Computed values

HSE06+D3 predicts that CuCdAuSiTe4 (I-4) has an average volume per atom of 28.1 Å3/atom.
r²SCAN predicts that Cd2Si3Se7S (Cm) has an average volume per atom of 30.1 Å3/atom.